Calculated properties

Compound  Space group  Case  Functional  Theoretical energy gap [eV]
Cu3PSb  Pmm2, orthorhombic  at the lattice parameters of Cu3PAs  SCAN  0.00
TiSSe  P-3m1, trigonal  at the lattice parameters of MoSSe  r2SCAN+rVV10  0.00